{"formula": "Al1 In2 N4 Sc1", "sg": "Pm", "xc": "DFT-LDA", "average electron effective mass [mₑ]": 0.19}
{"formula": "O6 Sr3 W1", "sg": "R-3", "xc": "WC", "average electron effective mass [mₑ]": 1.26}
{"formula": "Ba2 O9 Sr1 Ti3", "sg": "Cmmm", "xc": "GGA-PBEsol", "average electron effective mass [mₑ]": 0.55}
{"formula": "In4 N5 Y1", "sg": "I4/m", "case": "(001) in-plane biaxial strain of +1.5%, no out-of-plane cell relaxation", "xc": "GGA-PBEsol", "average electron effective mass [mₑ]": 0.09}
{"formula": "TiO2(B)", "case": "+2.4% axial strain in the [010] direction", "xc": "GGA-PBEsol", "average electron effective mass [mₑ]": 2.32, "observed": "unstrained TiO2 (anatase, I41/amd): electron mass = 1 m_e (approximate)"}
{"formula": "Ca1 La2 S4", "sg": "I-42d", "case": "(001) in-plane biaxial strain of +2%, no out-of-plane cell relaxation", "xc": "GGA-PBEsol", "average electron effective mass [mₑ]": 0.62}
{"formula": "Ba3HfTi2O9", "sg": "Amm2", "case": "-2.4% uniaxial strain along [001]", "xc": "r2SCAN meta-GGA", "average electron effective mass [mₑ]": 1.68}
{"formula": "Ta2O5", "sg": "Cmmm", "case": "+1% biaxial strain in the (001) plane", "xc": "GGA-PBEsol", "remark": "doubtful", "average electron effective mass [mₑ]": 0.40}